{"formula": "intermetallic Nb6NiSn", "sg": "Pm-3", "xc": "r2SCAN meta-GGA", "theoretical density [g/cm³]": 8.71, "energy above the convex hull of competing phases [meV/atom]": 102, "crystal binding energy relative to isolated atoms [eV atom⁻¹]": 5.89, "DOS(EF) [per eV per atom]": 1.25}
{"formula": "RuAsSe", "sg": "P21/c", "xc": "r2SCAN+rVV10", "theoretical density [g/cm³]": 8.07, "energy above the convex hull of competing phases [meV/atom]": 58, "crystal binding energy relative to isolated atoms [eV atom⁻¹]": 4.65, "experiment": "density = 8.11 g/cm³ (arsenopyrite type, 298 K, X-ray density)"}
{"formula": "WSi2 (tungsten silicide)", "sg": "Cccm", "case": "no spin", "xc": "r2SCAN meta-GGA", "theoretical density [g/cm³]": 9.91, "crystal binding energy relative to isolated atoms [eV atom⁻¹]": 6.06, "DOS(EF) [per eV per atom]": 0.045, "experiment": "WSi2 (I4/mmm): density = 9.8 g/cm³"}
{"formula": "RbYTe2", "sg": "P63/mmc", "xc": "r2SCAN meta-GGA", "theoretical density [g/cm³]": 4.74, "energy above the convex hull of competing phases [meV/atom]": -127, "crystal binding energy relative to isolated atoms [eV atom⁻¹]": 4.01}